compound & case & theory & remark & energy of the final state relative to the neutral passivated site alone and a hole at the valence edge of Si0.75Ge0.25 [eV] \\
\hline
a Si dangling bond (backed by two Si and one Ge) near the interface of HfO2/SiO2 on Si0.75Ge0.25(001) strained to Si & 0.4 Å into the Si0.75Ge0.25 from interface 1, the upper (001) face of Si0.75Ge0.25 against SiO2, total charge +1, reaction: Si-H → bare Si + H in a nearby bond & DFT-HSE06 & one path at one site in one model; the products have a lower arrangement; this method missed its lab check & 1.95 \\